Mo3 S2 Se6 W1 [P3m1, No. 156] by HSE06 (remark: doubtful: it includes the strain energy of another functional's geometry) → formation enthalpy -0.75 eV per atom
Cd1 Cu1 S2 Tl1 [P2/c, No. 13] by PET-MAD-S 1.6 (machine-learned potential) → formation enthalpy -0.50 eV per atom
B1 Ru6 Si2 [P-62m, No. 189] by PBEsol → formation enthalpy -0.29 eV per atom
C6H4F4Br2As2 [P-1, No. 2] by LDA → formation enthalpy -0.37 eV per atom
Cl1 Sc1 Se1 [Pmmn, No. 59] by r2SCAN (remark: doubtful: it includes the strain energy of another functional's geometry) → formation enthalpy -2.19 eV per atom
Ga1 O3 Yb1 [Pnma, No. 62] by HSE06 (remark: doubtful: it includes the strain energy of another functional's geometry) → formation enthalpy -2.23 eV per atom
Ge2 Hf1 Ni1 Ru2 [P-4m2, No. 115] by MACE-MPA-0 (machine-learned potential) → formation enthalpy -0.26 eV per atom
Ag1 Ru1 W2 [P4/mmm, No. 123] by PET-OMat-S (machine-learned potential) → formation enthalpy 0.44 eV per atom
Co1 Ni2 Sn1 [P4/mmm, No. 123] by PBEsol → formation enthalpy -0.10 eV per atom
Nb1 Pt1 S2 Se2 [Cm, No. 8] by r2SCAN+D3(BJ) → formation enthalpy -0.71 eV per atom
Mg7 Sn1 [P-6m2, No. 187] by PBEsol → formation enthalpy -0.06 eV per atom
As2 Br1 Cl1 Sr4 [P-1, No. 2], ordered variant in P-1 by HSE06 → formation enthalpy -1.80 eV per atom
Al3 Ir3 Si1 [R-3m, No. 166] by PBEsol → formation enthalpy -0.66 eV per atom
C1 Ge4 Sn1 V4 [I-4m2, No. 119] by r2SCAN → formation enthalpy 0.30 eV per atom
Ca1 O6 Pd1 Se2 [C2/c, No. 15] by WC (remark: doubtful: it includes the strain energy of another functional's geometry) → formation enthalpy -1.07 eV per atom
Mg1 Pb2 Sn1 Te4 [P2/m, No. 10] by MS-B86bl (remark: doubtful: it includes the strain energy of another functional's geometry) → formation enthalpy -0.45 eV per atom
C2 Si1 Ti1 [P6_3mc, No. 186] by PBEsol → formation enthalpy -0.10 eV per atom
Sc4Pt2PdCu [R-3m] by r2SCAN → formation enthalpy -1.01 eV per atom
Ni2 O6 Ta1 V1 [R3, No. 146] by PBEsol → formation enthalpy -1.85 eV per atom
Nb1 S3 Se1 Te2 W2 [Cm, No. 8] by rVV10 → formation enthalpy -0.60 eV per atom
Au3Ga [Immm] by optB88-vdW (remark: doubtful: it includes the strain energy of another functional's geometry) → formation enthalpy -0.04 eV per atom
sulvanite Cu3VS4 [P-43m] by PBEsol → formation enthalpy -0.63 eV per atom
C2 N2 Te3 [Pnma, No. 62] by HSE06 (remark: doubtful: it includes the strain energy of another functional's geometry) → formation enthalpy 0.54 eV per atom
Nb3 Rh4 V1 [I4/mmm, No. 139] by PET-OMat-S (machine-learned potential) → formation enthalpy -0.36 eV per atom
MgCd5S2Te4 [P3m1] by LDA → formation enthalpy -0.52 eV per atom
C3H20N4O10 [Fmm2, No. 42] by r2SCAN+D3(BJ) → formation enthalpy -0.92 eV per atom
Pb4 Se4 Te1 Zn1 [P3m1, No. 156] by PET-OMAD-S (machine-learned potential) → formation enthalpy -0.48 eV per atom
Ru4 Ta3 Zn1 [R-3m, No. 166] by r2SCAN+SOC → formation enthalpy -0.48 eV per atom
C4 Ge3 Pb3 [R3m, No. 160] by MS-PBEl (remark: doubtful: it includes the strain energy of another functional's geometry) → formation enthalpy 1.14 eV per atom
Cl2 Hg1 Pb2 S2 [C2/m, No. 12] by HSE06 → formation enthalpy -0.71 eV per atom
KH2PO3Se [Cm] by WC → formation enthalpy -1.49 eV per atom
HfZrTi6Ge4 [Amm2] by SCAN (remark: doubtful: it includes the strain energy of another functional's geometry) → formation enthalpy -0.70 eV per atom